Calculated properties

triclinic ordered Sn₀.₂₅Ge₀.₂₅Si₀.₅O₂ (P1), +2.4% biaxial strain in the (001) plane, other dimensions held
functional: PBEsol
remark: doubtful
directional harmonic mean hole mass ⟨1/mh*⟩⁻¹: 3.040 m0